First-principles data

DFT-r2SCAN predicts that Al3FeO6 (R3, #146) has a mass density of 4.34 g/cm³, a ΔE vs. competing phases of 42 meV per atom and a cohesive energy E_c of 6.11 eV atom⁻¹. DFT-r2SCAN gives Mn2NbO6Sc (R3, #146) a mass density of 4.96 g/cm³ and a cohesive energy E_c of 6.17 eV atom⁻¹. DFT-r2SCAN gives O4PaY (R-3m, #166) a mass density of 8.18 g/cm³ and a cohesive energy E_c of 7.66 eV atom⁻¹. DFT-r2SCAN gives CuS3TiTl (Pnma, #62) a mass density of 5.36 g/cm³, a ΔE vs. competing phases of 0 meV per atom and a cohesive energy E_c of 4.25 eV atom⁻¹. DFT-r2SCAN predicts that hexagonal cesium nickel fluoride (P6_3/mmc, #194) has a mass density of 4.72 g/cm³, a ΔE vs. competing phases of 5 meV per atom and a cohesive energy E_c of 4.18 eV atom⁻¹. r2SCAN+U predicts that CeCs2I6Sr (C2/m, #12) has a mass density of 4.06 g/cm³, a ΔE vs. competing phases of 59 meV per atom and a DOS at the Fermi level of 0.84 per eV per atom. DFT-r2SCAN gives FeIr3 (P6_3/mmc, #194) a mass density of 19.09 g/cm³, a ΔE vs. competing phases of 40 meV per atom, a cohesive energy E_c of 6.58 eV atom⁻¹ and a DOS at the Fermi level of 0.78 per eV per atom. Experimentally, FeIr3 (chengdeite, Pm-3m) has a density of 19.3 g/cm³ (X-ray density). r2SCAN+rVV10 predicts that AsOsTi (P4/nmm, #129) has a mass density of 11.11 g/cm³, a ΔE vs. competing phases of 244 meV per atom, a cohesive energy E_c of 6.00 eV atom⁻¹ and a DOS at the Fermi level of 0.61 per eV per atom. DFT-r2SCAN gives AgCs2F6Fe (Fm-3m, #225) a mass density of 5.23 g/cm³, a ΔE vs. competing phases of -30 meV per atom and a cohesive energy E_c of 4.00 eV atom⁻¹. DFT-r2SCAN predicts that scandium diboride (ScB2) (Fd-3m, #227) has a mass density of 3.87 g/cm³, a ΔE vs. competing phases of 962 meV per atom, a cohesive energy E_c of 5.41 eV atom⁻¹ and a DOS at the Fermi level of 0.27 per eV per atom. When ScB2 (hexagonal, P6/mmm) is measured, the density is 3.67 g/cm³ (theoretical density). r2SCAN+rVV10 predicts that K3Bi2Br9 (P321) has a mass density of 4.02 g/cm³, a ΔE vs. competing phases of 55 meV per atom and a cohesive energy E_c of 2.82 eV atom⁻¹. DFT-PBE predicts that CoGaTi (Pnma, #62) has a mass density of 6.99 g/cm³, a ΔE vs. competing phases of 60 meV per atom, a cohesive energy E_c of 4.75 eV atom⁻¹ and a DOS at the Fermi level of 0.66 per eV per atom. DFT-PBE predicts that C3SnTaV4 (Pmn2_1, #31) has a mass density of 8.15 g/cm³, a ΔE vs. competing phases of 52 meV per atom, a cohesive energy E_c of 6.70 eV atom⁻¹ and a DOS at the Fermi level of 0.60 per eV per atom. r2SCAN+U gives Ni3TeO6-type Mn2O6SbSc a mass density of 5.32 g/cm³ and a ΔE vs. competing phases of 7 meV per atom. DFT-PBE predicts that Gd2Ge2Mg (P4/mbm, #127) has a mass density of 6.93 g/cm³, a cohesive energy E_c of 4.04 eV atom⁻¹ and a DOS at the Fermi level of 0.30 per eV per atom. DFT-r2SCAN predicts that AlLiMn2 (Fm-3m, #225) has a mass density of 4.09 g/cm³, a cohesive energy E_c of 3.03 eV atom⁻¹ and a DOS at the Fermi level of 0.287 per eV per atom. DFT-r2SCAN gives rubidium thiocyanate (RbSCN) (Pbcm, #57) a mass density of 2.54 g/cm³, a ΔE vs. competing phases of 16 meV per atom and a cohesive energy E_c of 4.56 eV atom⁻¹. DFT-r2SCAN predicts that CaNa2O2 (Cc, #9) has a mass density of 2.64 g/cm³, a ΔE vs. competing phases of 124 meV per atom and a cohesive energy E_c of 3.96 eV atom⁻¹. DFT-PBE predicts that PdPb5Bi4 (I-4) has a mass density of 10.36 g/cm³, a ΔE vs. competing phases of 26 meV per atom, a cohesive energy E_c of 2.90 eV atom⁻¹ and a DOS at the Fermi level of 0.55 per eV per atom. DFT-r2SCAN gives LiNaO6Os2 (P-62c, #190) a mass density of 6.84 g/cm³ and a cohesive energy E_c of 5.03 eV atom⁻¹. DFT-r2SCAN predicts that MgGa2 (P63/mmc) has a mass density of 4.94 g/cm³, a ΔE vs. competing phases of -6 meV per atom, a cohesive energy E_c of 2.61 eV atom⁻¹ and a DOS at the Fermi level of 0.23 per eV per atom. r2SCAN+rVV10 gives CuS2Ti (R3m, #160) a mass density of 4.51 g/cm³, a ΔE vs. competing phases of 74 meV per atom, a cohesive energy E_c of 4.93 eV atom⁻¹ and a DOS at the Fermi level of 0.51 per eV per atom. DFT-r2SCAN gives Ca2O6Sr (P6_3/mmc, #194) a mass density of 3.24 g/cm³, a ΔE vs. competing phases of 154 meV per atom and a cohesive energy E_c of 4.54 eV atom⁻¹. DFT-PBE gives Fe2ScSi2 (I4/mmm, #139) a mass density of 5.06 g/cm³, a ΔE vs. competing phases of 69 meV per atom, a cohesive energy E_c of 5.24 eV atom⁻¹ and a DOS at the Fermi level of 0.76 per eV per atom. DFT-PBE predicts that K2HgTe2 (Ibam) has a mass density of 4.41 g/cm³, a ΔE vs. competing phases of -33 meV per atom and a cohesive energy E_c of 2.11 eV atom⁻¹. DFT-r2SCAN predicts that CuSTl (P4/nmm, #129) has a mass density of 7.79 g/cm³, a ΔE vs. competing phases of 22 meV per atom and a cohesive energy E_c of 3.31 eV atom⁻¹. DFT-r2SCAN gives Hf3Rh3Sb2As (Imm2) a mass density of 10.82 g/cm³, a ΔE vs. competing phases of 16 meV per atom and a cohesive energy E_c of 5.86 eV atom⁻¹. DFT-r2SCAN gives FePd3H4 (Pm-3m) a mass density of 9.32 g/cm³, a ΔE vs. competing phases of 120 meV per atom and a cohesive energy E_c of 3.26 eV atom⁻¹. DFT-PBE predicts that NaFe2F6 (C2/m) has a mass density of 3.34 g/cm³, a ΔE vs. competing phases of -23 meV per atom and a cohesive energy E_c of 4.27 eV atom⁻¹. r2SCAN+U gives AlGeMoO6 (Cmmm, #65) a mass density of 5.54 g/cm³. DFT-r2SCAN gives Cs2Cu2PdO4 (P21/m) a mass density of 5.50 g/cm³, a ΔE vs. competing phases of 41 meV per atom and a cohesive energy E_c of 3.71 eV atom⁻¹. r2SCAN+U predicts that F6MnPd (R-3, #148) has a mass density of 4.34 g/cm³ and a ΔE vs. competing phases of 42 meV per atom.